First-principles data

compound  symmetry  system  method  vibrational energy ħω of N in the fixed host (lowest of three modes) [meV]  vibrational energy ħω of N in the fixed host (middle of three modes) [meV]  vibrational energy ħω of N in the fixed host (highest of three modes) [meV]
hexagonal hafnium diboride (HfB2)  #191  interstitial N, ground-state configuration, N adjacent to 2 B  DFT (r2SCAN)  28  43  164